DFT results

Formula	Case	Functional	Remark	Result
Cu(111) (clean surface)	ordered monolayer of the sulfonic acid C10H5F17O3S (R-SO3H → RSO3* + ½ H2, R = 1H,1H,2H,2H-perfluorodecyl), 3.64 × 10¹⁴ molecules/cm², 2 per cell	rev-vdW-DF2	this kind of calculation missed its lab check; such changes were mostly too negative	change in work function after coating (Δφ) 0.87 eV
Mo(110) (clean surface)	ordered monolayer of the phosphonic acid C10H6F17O3P (R-PO(OH)2 → RPO3H* + ½ H2, R = 1H,1H,2H,2H-perfluorodecyl), 3.58 × 10¹⁴ molecules/cm², 1 per cell	r²SCAN+rVV10 on rev-vdW-DF2 geometries	this kind of calculation missed its lab check; such changes were mostly too negative	change in work function after coating (Δφ) -0.40 eV
bare monoclinic HfO2(-111)	ordered monolayer of the alcohol C10H5F17O (R-OH → RO* + H*, R = 1H,1H,2H,2H-perfluorodecyl, H* on a surface anion), 3.44 molecules per nm², 3 per cell	rev-vdW-DF2	this kind of calculation missed its lab check; such changes were mostly too negative; protons moved, so the layer isn't quite the equation's product	vacuum level shift ΔE_vac on coating, excluding band bending 0.09 eV
pristine (0001) face of the α polymorph of Al2O3	ordered monolayer of the carboxylic acid C13H23F3O2 (R-COOH → RCOO* + H*, R = 12,12,12-trifluorododecyl, H* on a surface anion), 2.56 × 10¹⁴ molecules/cm², 1 per cell	r²SCAN+rVV10 on rev-vdW-DF2 geometries	this kind of calculation missed its lab check; such changes were mostly too negative	vacuum level shift ΔE_vac on coating, excluding band bending -1.00 eV